Computed values

1. zirconium molybdenum rhenium sulfide (ZrMo₂ReS₈) (Pmm2), substitutional indium impurity at the molybdenum site (site 2 of 2), 1 in 4: BEEF-vdW (remark: doubtful: it includes the strain energy of another functional's geometry) energy of substitution 3.10 eV
2. Ca3Pd4Sn2 (C2/m): DFT-PBEsol (remark: doubtful) near-Fermi-level density of states (DOS, window half-width ≈ 0.4 eV) 0.456 states/eV per atom
3. Ba$_3$ZrCr$_2$O$_9$ (P$\bar{3}$m1): DFT-PBEsol near-Fermi-level density of states (DOS, window half-width ≈ 0.4 eV) 0.350 states/eV per atom, spin polarization near the Fermi level 97.43 %, maximum local spin moment 1.700 Bohr magnetons
4. Rb$_2$HOCl (P2$_1$/m): SevenNet-0+D3(BJ) (machine-learned potential) (remark: without LO-TO splitting) top zone-centre optical mode 3703 1/cm
5. TiPdSi (P-62m): DFT-r2SCAN near-Fermi-level density of states (DOS, window half-width ≈ 0.2 eV) 0.518 states/eV per atom
6. Hf$_2$TaC$_2$N (P3m1): MACE-MPA-0 (machine-learned potential) (remark: without LO-TO splitting) top zone-centre optical mode 579 1/cm
7. MgLu$_2$TiO$_6$ (P2$_1$/c), (010) face, 8.3 Å film: DFT-HSE06 theoretical E$_{gap}$ 4.64 eV
8. Ga$_3$PAs$_2$ (C2), (100) face, 11.8 Å film: DFT (LDA) (remark: doubtful: it includes the strain energy of another functional's geometry) surface formation energy 0.88 J/m²